Computed values

[r²SCAN+rVV10] amorphous SiO₂ with 4.1×10¹⁴ OH/cm², bis(ethylbenzene)molybdenum adsorbed, 1.45 nm² cell (remark: not checked against measurements; one patch of a glass that a learned potential made; the slab has a lower form): molecular ΔE_ads (negative for binding) = -1.25 eV
[rev-vdW-DF2//r²SCAN+rVV10] bare Cu(111), HfI4 adsorbed on a full inhibitor layer of acetylacetone (enol) (bound by Hacac → C5H7O2* + ½ H2; 2.7 per nm²), 1.48 nm² cell (remark: not checked against measurements; it binds more strongly between the inhibitors): molecular ΔE_ads (negative for binding) = -0.43 eV
[rev-vdW-DF2//r²SCAN+rVV10] non-crystalline Si₃N₄ with 4.3 surface NH₂ and 4.3 surface NH per square nanometer, bis(ethylcyclopentadienyl)ruthenium adsorbed on a full inhibitor layer of butyltrihydroxysilane (bound by Si(nBu)(OH)3 + NH2* → SiC4H11O3* + NH3; 3.4 per nm²), less one molecule per cell,, 1.16 nm² cell (remark: not checked against measurements; one patch of a glass that a learned potential made; the reference layer relaxed to a lower form; the slab has a lower form): molecular ΔE_ads (negative for binding) = -1.20 eV
[rev-vdW-DF2//r²SCAN+rVV10] bare TiN(100) surface, Mo(C6H6)2 adsorbed on a full inhibitor layer of acetic acid (bound by AcOH → C2H3O2* + ½ H2; 5.6 per nm²), less one molecule per cell,, 1.78 nm² cell (remark: not checked against measurements; a structure isn't fully relaxed): molecular ΔE_ads (negative for binding) = -0.85 eV
[r²SCAN+rVV10] amorphous Al₂O₃ with 7.2×10¹⁴ OH/cm², MoO2Cl2 adsorbed on a full inhibitor layer of (diethylamino)trimethylsilane (bound by SiMe3(NEt2) + H* → SiC3H9* + C4H11N; 2.7 per nm²), 1.11 nm² cell (remark: not checked against measurements; one patch of a glass that a learned potential made; the slab has a lower form): molecular ΔE_ads (negative for binding) = -0.60 eV
[rev-vdW-DF2//r²SCAN+rVV10] clean Ru(0001), (2,4-dimethylpentadienyl)(ethylcyclopentadienyl)ruthenium adsorbed on a full inhibitor layer of bis(dimethylamino)dimethylsilane (bound by SiMe2(NMe2)2 → SiC6H17N2* + ½ H2; 1.9 per nm²), 1.57 nm² cell (remark: not checked against measurements): molecular ΔE_ads (negative for binding) = -0.68 eV
[HSE06-D3(BJ)//r²SCAN+rVV10] hydroxylated monoclinic ZrO2(-111), with 4.5 bridging OH per nm², MoO2Cl2 adsorbed on a full inhibitor layer of acetylacetone (enol) (bound by Hacac + OH* → C5H7O2* + H2O; 3.0 per nm²), 1.33 nm² cell (remark: not checked against measurements): molecular ΔE_ads (negative for binding) = -0.83 eV
[rev-vdW-DF2//r²SCAN+rVV10] Cu2O(100) with 5.6 bridging OH per nm² (a model of copper's native oxide), MoCl5 adsorbed on a full inhibitor layer of acetic acid (bound by AcOH + OH* → C2H3O2* + H2O; 5.6 per nm²), less one molecule per cell,, 1.43 nm² cell (remark: not checked against measurements): molecular ΔE_ads (negative for binding) = -0.75 eV
[ωB97M-V//r²SCAN+rVV10] amorphous HfO₂ with 6.7×10¹⁴ OH/cm², tricarbonyl(trimethylenemethane)ruthenium adsorbed on a full inhibitor layer of acetic acid (bound by AcOH + OH* → C2H3O2* + H2O; 6.7 per nm²), 1.19 nm² cell (remark: not checked against measurements; one patch of a glass that a learned potential made): molecular ΔE_ads (negative for binding) = -0.69 eV
[r²SCAN+rVV10] bare Mo(110), MoCl5 adsorbed on a full inhibitor layer of tris(dimethylamino)(methyl)silane (bound by SiMe(NMe2)3 → SiC5H15N2* + C2H6N*; 1.3 per nm²), less one molecule per cell,, 1.54 nm² cell (remark: not checked against measurements): molecular ΔE_ads (negative for binding) = -7.22 eV
[r²SCAN+rVV10] clean Pt(111), tricarbonyl(trimethylenemethane)ruthenium adsorbed on a full inhibitor layer of butanethiol (bound by BuSH → C4H9S* + ½ H2; 5.4 per nm²), 1.67 nm² cell (remark: not checked against measurements): molecular ΔE_ads (negative for binding) = -0.43 eV
[HSE06-D3(BJ)//r²SCAN+rVV10] amorphous TiO₂ with 4.1×10¹⁴ OH/cm², tetrakis(dimethylamido)titanium adsorbed on a full inhibitor layer of aniline (bound by aniline + OH* → C6H6N* + H2O; 2.7 per nm²), 1.46 nm² cell (remark: not checked against measurements; it binds more strongly between the inhibitors; one patch of a glass that a learned potential made): molecular ΔE_ads (negative for binding) = -1.31 eV
[r²SCAN+rVV10] H/Si(100)-(2×1) at one H per dimer atom, trimethoxy(propyl)silane adsorbed, 1.18 nm² cell (remark: not checked against measurements): molecular ΔE_ads (negative for binding) = -0.48 eV
[rev-vdW-DF2//r²SCAN+rVV10] model native oxide of W: a-WO₃, 4.1 OH nm⁻², MoCl5 adsorbed on a full inhibitor layer of bis(dimethylamino)dimethylsilane (bound by SiMe2(NMe2)2 + 2 H* → SiC4H13N* + C2H7N; 2.0 per nm²), 1.46 nm² cell (remark: not checked against measurements; one patch of a glass that a learned potential made; other bonds change too): molecular ΔE_ads (negative for binding) = -0.61 eV
[rev-vdW-DF2//r²SCAN+rVV10] clean W(110), dicarbonyl(methylcyclopentadienyl)(nitrosyl)molybdenum adsorbed on a full inhibitor layer of bis(dimethylamino)dimethylsilane (bound by SiMe2(NMe2)2 → SiC4H12N* + C2H6N*; 1.3 per nm²), less one molecule per cell,, 1.48 nm² cell (remark: not checked against measurements): molecular ΔE_ads (negative for binding) = -4.19 eV
[HSE06-D3(BJ)//r²SCAN+rVV10] (3 NH₂ + 1 NH₃) per 4 top Al atoms on AlN(0001), tetrakis(tert-butoxo)hafnium adsorbed, 1.00 nm² cell (remark: not checked against measurements; crowded by its periodic images; the polar slab has an unscreened field): molecular ΔE_ads (negative for binding) = -1.16 eV
[optB88-vdW//r²SCAN+rVV10] bare Co(0001), MoO2Cl2 adsorbed on a full inhibitor layer of (dimethylamino)trimethylsilane (bound by SiMe3(NMe2) → SiC5H14N* + ½ H2; 2.0 per nm²), less one molecule per cell,, 1.47 nm² cell (remark: not checked against measurements): molecular ΔE_ads (negative for binding) = -2.57 eV